monoclinic Mg3CaSi4O12 (space group C2, monoclinic)
functional: r²SCAN+SOC
r2SCAN band gap with spin-orbit coupling: 5.67 eV

La2PtIn (space group Cmcm)
functional: DFT (r2SCAN)
plasma frequency: 3.19 eV
root-mean-square Fermi velocity: 3.77 ×10⁵ m/s
ρ·λ: 20.3 ×10⁻¹⁶ Ω m²
lowest Drude plasma frequency: 2.53 eV
Drude plasma energy (maximum over directions): 3.55 eV
ρλ product along the best axis: 16.5 ×10⁻¹⁶ Ω m²

monoclinic C8H7ClO2S (space group P21/c, monoclinic)
functional: r²SCAN+rVV10
n-type DOS effective mass: 1.9 mₑ
conduction-band effective DOS at 300 K: 6.6e+19 cm⁻³
ΔE to next CB: 0.00 eV
mh*: 12 mₑ
mdh*: 11 mₑ
effective density of states in the valence band at 300 K: 8.7e+20 cm⁻³

orthorhombic intermetallic CaRh3Sn6 (space group Cmcm, orthorhombic)
functional: DFT (r2SCAN)
number of electrons in occupied 4d states per Rh atom: 8.5
centroid of the occupied Rh 4d PDOS (EF = 0): -2.91 eV
number of electrons in occupied 5s states per Sn atom: 1.5
centroid of the occupied Sn 5s PDOS (EF = 0): -7.63 eV
number of electrons in occupied 5p states per Sn atom: 2.6
centroid of the occupied Sn 5p PDOS (EF = 0): -3.39 eV

BaNbTeO6 (space group P-31c)
functional: DFT (r2SCAN)
mean Bader charge on barium atoms: 1.72 e
mean Bader charge on niobium atoms: 2.75 e
mean Bader charge on tellurium atoms: 2.95 e
mean Bader charge on oxygen atoms: -1.24 e

orthorhombic intermetallic ZrRhZn2 (space group Pmmn, orthorhombic)
functional: DFT (r2SCAN)
bulk modulus B: 141 GPa

hexagonal intermetallic Ca3In (space group P63/mmc, hexagonal)
functional: DFT (r2SCAN)
plasma frequency: 1.53 eV
root-mean-square Fermi velocity: 3.09 ×10⁵ m/s
ρ·λ: 68.6 ×10⁻¹⁶ Ω m²
lowest Drude plasma frequency: 1.52 eV
Drude plasma energy (maximum over directions): 1.53 eV
ρλ product along the best axis: 67.7 ×10⁻¹⁶ Ω m²

Cu3Au-type Mn3Sb
functional: DFT (r2SCAN)
d ln μ/d ln V of the magnetic moment μ: 0.75
bulk modulus of elasticity: 69.4 GPa

monoclinic TiTaC (titanium tantalum carbide) (space group C2/m, monoclinic)
functional: DFT (r2SCAN)
formation energy per atom: -0.69 eV per atom

cubic Ga3Na3Te2O12 (space group Ia-3d, cubic)
functional: DFT (r2SCAN)
number of electrons in occupied 4s states per Ga atom: 0.5
centre of gravity of the occupied Ga 4s states with respect to the top of the valence band: -5.79 eV
number of electrons in occupied 4p states per Ga atom: 0.8
centre of gravity of the occupied Ga 4p states with respect to the top of the valence band: -3.51 eV
number of electrons in occupied 5s states per Te atom: 0.7
centre of gravity of the occupied Te 5s states with respect to the top of the valence band: -9.29 eV

HfZr5C5 (space group C2/m)
functional: DFT (r2SCAN)
principal component of the electric field gradient at the hafnium site: -1.05 ×10²¹ V/m²
EFG asymmetry parameter η at the Hf site: 0.03
Hf NQCC (absolute value): 85.9 MHz
Hf NQR frequency ν_NQR (highest line): 18.4 MHz

RbCaBiI6 (space group P312)
functional: r²SCAN+rVV10 shifted to the HSE06 gap
ordinary index no at 589 nm (E ⊥ c): 2.24
refractive index along the c axis at 589 nm: 2.21

tetragonal Ba2CuOsO6 (barium copper osmium oxide) (space group I4/mmm, tetragonal)
functional: DFT (r2SCAN)
bulk modulus of elasticity: 119 GPa

orthorhombic Y7Ru2Te2 (yttrium ruthenium telluride) (space group Imm2, orthorhombic)
functional: DFT (r2SCAN)
remark: metallic, and in good metals electrons carry most of the heat
Pugh's ratio B/G: 1.93
speed of sound (longitudinal): 4.25 km s⁻¹
transverse sound velocity: 2.35 km s⁻¹
mean sound velocity vm: 2.62 km s⁻¹
Debye temperature: 260 K
κph,min: 0.55 W/(m·K)

Pm7RhBr12 (space group R-3)
functional: r²SCAN+rVV10
Rh site magnetic moment without 4f moments: 0.07 μB

RbAgFe2Br8 (space group P-3)
functional: r²SCAN+U+rVV10
principal component of the electric field gradient at the rubidium site: 0.008 ×10²¹ V/m²
EFG asymmetry parameter η at the Rb site: 0.82
Rb NQCC (absolute value): 0.026 MHz
Rb NQR frequency ν_NQR (highest line): 0.014 MHz
principal component of the electric field gradient at the silver site: -0.88 ×10²¹ V/m²
EFG asymmetry parameter η at the Ag site: 0.14

trigonal LaMgOsO6 (lanthanum magnesium osmium oxide) (space group P312, trigonal)
functional: DFT (r2SCAN)
Os–O nearest-neighbor distance: 1.88 Å
Mg–O nearest-neighbor distance: 2.05 Å
La–O nearest-neighbor distance: 2.43 Å

triclinic KNaMnSe3 (potassium sodium manganese selenide) (space group P-1, triclinic)
functional: r²SCAN+rVV10
Mn–Se nearest-neighbor distance: 2.42 Å
Na–Se nearest-neighbor distance: 2.86 Å
K–Se nearest-neighbor distance: 3.28 Å

rhombohedral La2BiSe (lanthanum bismuth selenide) (space group R-3m, rhombohedral)
functional: r²SCAN+rVV10
ε2 at 0.5 eV excluding the intraband (Drude) term: 20
ε2 at 0.75 eV excluding the intraband (Drude) term: 7.5
ε2 at 1 eV excluding the intraband (Drude) term: 3.3
ε2 at 1.25 eV excluding the intraband (Drude) term: 2.1
ε2 at 1.5 eV excluding the intraband (Drude) term: 3.8
ε2 at 2 eV excluding the intraband (Drude) term: 5.5

hexagonal intermetallic Hf9Re4Fe (space group P63/mmc, hexagonal)
functional: DFT (r2SCAN)
electronic density of states N(EF) with SO coupling: 0.75 per eV per atom

orthorhombic intermetallic Y6PdCu5 (space group Cmmm, orthorhombic)
functional: DFT (r2SCAN)
mean Bader charge on yttrium atoms: 1.53 e
mean Bader charge on palladium atoms: -1.89 e
mean Bader charge on copper atoms: -1.46 e

Pr2SiO4(CN2) (space group P-1)
functional: DFT (r2SCAN)
bulk modulus of elasticity: 87.5 GPa

monoclinic C6H6F4N4O8 (space group P21/c, monoclinic)
functional: r²SCAN+rVV10 shifted to the HSE06 gap
static refractive index n(0): 1.59
high-frequency dielectric constant: 2.53
refractive index n (λ = 589 nm): 1.61
birefringence Δn at long wavelengths: 0.182
Δn at 589 nm: 0.193
Abbe value: 46

Cu2CoF6 (space group C2/m)
functional: r²SCAN+U
mean Bader basin volume V_Bader of Cu: 9.2 Å3
mean Bader basin volume V_Bader of Co: 10.1 Å3
mean Bader basin volume V_Bader of F: 13.3 Å3